Calculated properties

With PBE, we obtain for the (11-20) Al2 Ga1 P3 surface (space group P3m1, No. 156) (5.8 Å thin film) a calculated band gap E_g of 0.46 eV.